Calculated properties

VCuF7 (space group Imma, no. 74) | r²SCAN+U | density: 3.23 g/cm³ | energy above competing phases: 20 meV/atom
GaNiZr4 (space group I422, no. 97) | r²SCAN | density: 7.08 g/cm³ | energy above competing phases: 41 meV/atom | cohesive energy: 5.42 eV/atom | states at Fermi level: 1.13 per eV per atom
NaH (space group P63/mmc, no. 194) | GGA-PBE | density: 1.20 g/cm³ | energy above competing phases: 25 meV/atom | cohesive energy: 1.85 eV/atom; vs observed: NaH (Fm-3m): cohesive energy = 91.7 kcal/mol (atomization energy per formula unit); NaH (rock salt, Fm-3m): density = 1.36 g/cm³ (X-ray density)
Ru3ScC (space group Pm-3m, no. 221) | r²SCAN | density: 8.96 g/cm³ | energy above competing phases: -9 meV/atom | cohesive energy: 6.41 eV/atom | states at Fermi level: 0.46 per eV per atom